Computed values

Within r2SCAN, tetragonal PrW$_2$Si$_2$C [No. 123] is found to have a ΔE$_f$ of -0.4 eV atom⁻¹. Within r2SCAN, orthorhombic LiCdGa [No. 62] is found to have a ΔE$_f$ of -0.2 eV atom⁻¹. Within r2SCAN, cubic MgF$_2$ [No. 205] is found to have a ΔE$_f$ of -3.8 eV atom⁻¹. Measurements on MgF2 (P42/mnm) find a formation enthalpy of -1123.4 kJ/mol (298 K). Within r2SCAN, rhombohedral Zr$_2$V$_3$Ni [No. 166] is found to have a ΔE$_f$ of -0.1 eV atom⁻¹. monoclinic CsCuPTe$_2$Se [No. 14] was studied in r2SCAN, where its ΔE$_f$ equals -0.5 eV atom⁻¹. tetragonal Na$_2$HgGeS$_4$ [No. 121] was studied in r2SCAN, where its ΔE$_f$ equals -0.8 eV atom⁻¹. Within rev-vdW-DF2, orthorhombic TaRu$_2$H [No. 71] is found to have a ΔE$_f$ of 0.0 eV atom⁻¹. rhombohedral Co$_3$RhO$_6$ [No. 146] was studied in r2SCAN, where its ΔE$_f$ equals -1.2 eV atom⁻¹. Within r2SCAN+rVV10, rhombohedral KIn$_2$Sb$_2$ [No. 166] is found to have a ΔE$_f$ of -0.3 eV atom⁻¹. Within HSE06, trigonal CeHfTaO$_6$ [No. 149] is found to have a ΔE$_f$ of -3.4 eV atom⁻¹. tetragonal Mg$_2$Ni$_4$SnSb [No. 123] was studied in PBEsol, where its ΔE$_f$ equals -0.3 eV atom⁻¹. Within PBEsol, HfZr2Pd [Cmcm] is found to have a ΔE$_f$ of -0.4 eV atom⁻¹. Within r2SCAN+U, monoclinic Fe$_2$CrTi$_2$O$_8$ [No. 7] is found to have a ΔE$_f$ of -2.5 eV atom⁻¹. Within r2SCAN, Sc2TeS [P63/mmc] is found to have a ΔE$_f$ of -1.8 eV atom⁻¹. BaB3N3F2 [P321] was studied in r2SCAN+rVV10, where its ΔE$_f$ equals -2.3 eV atom⁻¹. YAlTe2Cl2 [P2/c] was studied in r2SCAN, where its ΔE$_f$ equals -1.6 eV atom⁻¹. MoTeCl2O2F4 [Cm] was studied in r2SCAN+rVV10, where its ΔE$_f$ equals -1.9 eV atom⁻¹. CrRh3O6 [Pc] was studied in r2SCAN, where its ΔE$_f$ equals -1.3 eV atom⁻¹. rhombohedral ordered Sr$_{0.5}$Ca$_{0.5}$O [No. 166] was studied in r2SCAN, where its ΔE$_f$ equals -3.1 eV atom⁻¹. rhombohedral SiP [No. 160] was studied in r2SCAN+rVV10, where its ΔE$_f$ equals -0.2 eV atom⁻¹. In experiments on SiP (Cmc21), the formation enthalpy is -61.9 kJ/mol (298 K). rhombohedral Sc$_3$Zr$_3$TaN$_8$ [No. 166] was studied in r2SCAN, where its ΔE$_f$ equals -1.9 eV atom⁻¹. Within r2SCAN, tetragonal Na$_4$Ba$_4$CaCd$_3$Ga$_4$Se$_{16}$ [No. 82] is found to have a ΔE$_f$ of -1.4 eV atom⁻¹. FeTe [Cmme] was studied in r2SCAN, where its ΔE$_f$ equals -0.1 eV atom⁻¹. VSiO4 [Cmcm] was studied in r2SCAN, where its ΔE$_f$ equals -2.7 eV atom⁻¹. tetragonal Ir$_4$Si$_5$ [No. 116] was studied in r2SCAN, where its ΔE$_f$ equals -0.7 eV atom⁻¹. rhombohedral SnPTe$_3$ [No. 148] was studied in HSE06+D3, where its ΔE$_f$ equals 0.0 eV atom⁻¹. hexagonal Ni$_2$Si was studied in r2SCAN, where its ΔE$_f$ equals -0.5 eV atom⁻¹. As measured, Ni2Si (Pnma) has a formation enthalpy of -33.6 kcal/mol (298 K). monoclinic U$_2$Fe$_2$C$_3$ [No. 12] was studied in r2SCAN, where its ΔE$_f$ equals -0.1 eV atom⁻¹. Within r2SCAN+D4, trigonal ordered Ta$_{0.75}$Nb$_{0.25}$Te$_2$ [No. 164] is found to have a ΔE$_f$ of -0.4 eV atom⁻¹. Within r2SCAN+rVV10, triclinic InO(NO$_3$) [No. 2] is found to have a ΔE$_f$ of -0.9 eV atom⁻¹. rhombohedral SrHgO$_2$ [No. 166] was studied in r2SCAN, where its ΔE$_f$ equals -1.9 eV atom⁻¹. Within r2SCAN, HfIrSn [F-43m] is found to have a ΔE$_f$ of -0.8 eV atom⁻¹.